Calculated properties

[r²SCAN] LaRuPtGa2 (P4/nmm): Fermi-level density of states = 0.65 per eV per atom
[r²SCAN+rVV10] CaGa2Sb2 (R-3m): Fermi-level density of states = 0.037 per eV per atom
[r²SCAN] Mg3RhAu2Ga3 (P-62m): Fermi-level density of states = 0.33 per eV per atom
[r²SCAN] La3Ni6Ga2 (Im-3m): Fermi-level density of states = 0.64 per eV per atom
[r²SCAN+rVV10] Se3Ta (P2_1/m, No. 11): Fermi-level density of states = 0.15 per eV per atom
[r²SCAN] CoCrIr6 (P-6m2, No. 187): Fermi-level density of states = 0.75 per eV per atom
[r²SCAN] Dy5In4Pd2 (Pbam, No. 55): Fermi-level density of states = 0.60 per eV per atom
[r²SCAN] Mo3Ti4Zn (Pmmm, No. 47): Fermi-level density of states = 1.09 per eV per atom
[r²SCAN] Ni9S8 (C222): Fermi-level density of states = 0.60 per eV per atom
[r²SCAN] Er6Ni2Sn (Immm, No. 71): Fermi-level density of states = 0.77 per eV per atom
[r²SCAN] As2Pd6Zn (C2/m, No. 12): Fermi-level density of states = 0.41 per eV per atom
[r²SCAN] Au2La3Pt (Immm, No. 71): Fermi-level density of states = 0.61 per eV per atom